According to ωB97M-V/SMD//B3LYP-D4, the aqueous cleavage of the Si-O bond of Si(OH)2F-OH by HF with H3PO4 (3 further explicit waters, etchant at 1 mol/L, its parts already together, associative path) (remark: this method missed its lab check) has an effective activation Gibbs energy at 25 °C (maximum rise above the lowest preceding minimum, reactants included) of 43.9 kJ mol⁻¹ and a log10 of the pseudo-first-order Eyring rate constant per bond in s⁻¹ at 25 °C and 1 mol/L preassociated etchant of 5.1.
At the ωB97M-V/C-PCM//B3LYP-D4 level, the H2O2-induced oxidation in water of the Si–Ge linkage in a Si(OH)2F–GeH3 cluster representing SiGe (with 3 extra water molecules treated explicitly, 1 mol L⁻¹ etchant, oxidation via a multistep mechanism) (remark: this method missed its lab check; ωB97M-V's barriers for Ge and SiGe are far above those from measured etch rates) shows an effective activation Gibbs energy at 25 °C (maximum rise above the lowest preceding minimum, reactants included) of 88.6 kJ mol⁻¹ and a lg(k/s⁻¹) per bond from Eyring theory at 25 °C and c(etchant) = 1 mol/L of -2.7.
According to r2SCAN-D4/SMD//B3LYP-D4, the aqueous cleavage of the W-O bond of WO2(OH)-OWO2OH (a cluster model of WO3) by HO2⁻ (keeping its O-O bond) (3 further explicit waters, etchant at 1 mol/L, an alternative to the lowest path found, a path on which the metal first binds the new group) (remark: this method missed its lab check; the metal has fewer neighbors than in many solids, so may react far more easily than its film; the metal may hold too few waters; ωB97M-V's barriers on metals are below measured ones; forms with a further bridge, which can be much lower, were left out) has an effective activation Gibbs energy at 25 °C (maximum rise above the lowest preceding minimum, reactants included) of 42.6 kJ mol⁻¹.
According to ωB97M-V/SMD//B3LYP-D4, the cleavage of the Si-N bond in Si(NH2)2(OH)-NH2 (Si3N4 cluster model) by aqueous F⁻ in the presence of NH4⁺ (explicit solvation by 3 extra waters, 1 molar etchant in preassociated form, associative channel) (remark: this method missed its lab check; ωB97M-V's Si-N barriers are far below those from measured etch rates) has an effective activation Gibbs energy at 25 °C (maximum rise above the lowest preceding minimum, reactants included) of 30.2 kJ mol⁻¹ and a log10 of the pseudo-first-order Eyring rate constant per bond in s⁻¹ at 25 °C and 1 mol/L preassociated etchant of 7.5.
At the PBE0-D3(BJ)/SMD//B3LYP-D4 level, the wet-etch step in which OH⁻ cleaves the Si-O bond of Si(OSiH3)(OH)2-OH, a cluster representing SiO2, in aqueous solution (associative pathway, 3 additional explicit waters, etchant concentration 1 mol/L) (remark: this method missed its lab check) shows an effective activation Gibbs energy at 25 °C (maximum rise above the lowest preceding minimum, reactants included) of 62.3 kJ mol⁻¹ and a lg(k/s⁻¹) per bond from Eyring theory at 25 °C and c(etchant) = 1 mol/L of 1.9.
According to ωB97M-V/C-PCM//B3LYP-D4, the aqueous cleavage of the Si-O bond of Si(CH3)(OH)2-OSiH3 (a cluster model of a low-k organosilicate) by H3PO4 (1 further explicit water, etchant at 1 mol/L, associative path) (remark: this method missed its lab check) has an effective activation Gibbs energy at 25 °C (maximum rise above the lowest preceding minimum, reactants included) of 97.4 kJ mol⁻¹ and a lg(k/s⁻¹) per bond from Eyring theory at 25 °C and c(etchant) = 1 mol/L of -4.3.
At the r2SCAN-D4/SMD//B3LYP-D4 level, H3O⁺-assisted hydrolysis of Si(OH)2F–OSi(OH)3 (a cluster mimicking SiO2) at the Si–O bond in water (associative pathway, 2 additional explicit waters, etchant concentration 1 mol/L) (remark: this method missed its lab check; probably too high, as the hydronium must stay beside the bond) shows an effective activation Gibbs energy at 25 °C (maximum rise above the lowest preceding minimum, reactants included) of 77.5 kJ mol⁻¹ and a lg(k/s⁻¹) per bond from Eyring theory at 25 °C and c(etchant) = 1 mol/L of -0.8.
According to ωB97M-V/C-PCM//B3LYP-D4, the aqueous cleavage of the Si-O bond of SiF-O at a bridgehead of the cage Si(OSiH2O)3SiH (a cluster model of SiO2) by F⁻ (associative pathway, 3 additional explicit waters, etchant concentration 1 mol/L) (remark: this method missed its lab check) has an effective activation Gibbs energy at 25 °C (maximum rise above the lowest preceding minimum, reactants included) of 48.2 kJ mol⁻¹ and a lg(k/s⁻¹) per bond from Eyring theory at 25 °C and c(etchant) = 1 mol/L of 4.4.
According to ωB97M-V/C-PCM//B3LYP-D4, the aqueous cleavage of the Si-Ge bond of SiH2(GeH3)-GeH3 (a cluster model of SiGe) by HF (6 further explicit waters, etchant at 1 mol/L, an alternative to the lowest path found, associative path) (remark: this method missed its lab check; ωB97M-V's barriers for Ge and SiGe are far above those from measured etch rates) has an effective activation Gibbs energy at 25 °C (maximum rise above the lowest preceding minimum, reactants included) of 99.2 kJ mol⁻¹.
At the r2SCAN-D4/SMD//B3LYP-D4 level, the aqueous cleavage of the Ge-Ge bond of Ge(GeH3)2(OH)-GeH3 (a cluster model of germanium) by water (helped by H3PO4) (3 further explicit waters, etchant at 1 mol/L, an alternative to the lowest path found, direct path with no adduct) (remark: this method missed its lab check; ωB97M-V's barriers for Ge and SiGe are far above those from measured etch rates) shows an effective activation Gibbs energy at 25 °C (maximum rise above the lowest preceding minimum, reactants included) of 141.6 kJ mol⁻¹.
At the DLPNO-CCSD(T)/CBS//B3LYP-D4 plus ωB97M-V/SMD solvation level, the aqueous cleavage of the Si-N bond of Si(NH2)2(OH)-NH2 (a cluster model of silicon nitride) by two HF (3 further explicit waters, etchant at 1 mol/L, its parts already together, associative path) (remark: this method missed its lab check; ωB97M-V's Si-N barriers are far below those from measured etch rates) shows an effective activation Gibbs energy at 25 °C (maximum rise above the lowest preceding minimum, reactants included) of 51.9 kJ mol⁻¹ and a log10 of the pseudo-first-order Eyring rate constant per bond in s⁻¹ at 25 °C and 1 mol/L preassociated etchant of 3.7.
According to r2SCAN-D4/SMD//B3LYP-D4, aqueous H3PO4 attack breaking the Si-O bond of Si(CH2OH)(OH)2-OSiH3 (cluster model of a low-k dielectric film or a silane monolayer) (3 additional explicit water molecules, 1 M etchant, associative pathway, not the lowest path found) (remark: this method missed its lab check) has an effective activation Gibbs energy at 25 °C (maximum rise above the lowest preceding minimum, reactants included) of 64.1 kJ mol⁻¹.
At the DLPNO-CCSD(T)/CBS//B3LYP-D4 plus ωB97M-V/SMD solvation level, the cleavage of the Si-N bond in SiH(OH)2-NHSiH3 (Si3N4 cluster model) by aqueous F⁻ in the presence of NH4⁺ (explicit solvation by 3 extra waters, 1 molar etchant in preassociated form, associative channel) (remark: this method missed its lab check; ωB97M-V's Si-N barriers are far below those from measured etch rates) shows an effective activation Gibbs energy at 25 °C (maximum rise above the lowest preceding minimum, reactants included) of 63.2 kJ mol⁻¹ and a log10 of the pseudo-first-order Eyring rate constant per bond in s⁻¹ at 25 °C and 1 mol/L preassociated etchant of 1.7.
At the r2SCAN-D4/SMD//B3LYP-D4 level, the aqueous reaction of OH⁻ and N(CH3)4⁺ with Si(NH2)2F-N(SiH3)2 (a model cluster for Si3N4) that breaks the Si–N bond (explicit solvation by 3 extra waters, 1 molar etchant in preassociated form, associative channel) (remark: this method missed its lab check; ωB97M-V's Si-N barriers are far below those from measured etch rates) shows an effective activation Gibbs energy at 25 °C (maximum rise above the lowest preceding minimum, reactants included) of 49.2 kJ mol⁻¹ and a log10 of the pseudo-first-order Eyring rate constant per bond in s⁻¹ at 25 °C and 1 mol/L preassociated etchant of 4.2.
At the PBE0-D3(BJ)/SMD//B3LYP-D4 level, the aqueous Ga(OH)2(H2O)-AsH2 + HCl reaction (Ga–As cleavage, GaAs cluster model) (direct reaction with 1 molar preassociated etchant, no adduct formed, 3 added explicit waters, not the lowest path identified) (remark: this method missed its lab check; the metal has fewer neighbors than in many solids, so may react far more easily than its film; the metal may hold too few waters; ωB97M-V's barriers on metals are below measured ones) shows an effective activation Gibbs energy at 25 °C (maximum rise above the lowest preceding minimum, reactants included) of 80.7 kJ mol⁻¹.
At the PBE0-D3(BJ)/SMD//B3LYP-D4 level, the aqueous cleavage of the Si-P bond of Si(OH)3-PH2 (a cluster model of phosphorus-doped silicon) by HF (associative pathway, 3 additional explicit waters, etchant concentration 1 mol/L) (remark: this method missed its lab check) shows an effective activation Gibbs energy at 25 °C (maximum rise above the lowest preceding minimum, reactants included) of 60.8 kJ mol⁻¹ and a lg(k/s⁻¹) per bond from Eyring theory at 25 °C and c(etchant) = 1 mol/L of 2.1.